Computed values

r²SCAN+U predicts that triclinic Cr2V7O10 (#2) has a net spin moment of 0.00 μB per atom.
r²SCAN+rVV10 gives monoclinic ZnSn2Cl6 (#5) a net spin moment of 0.00 μB per atom.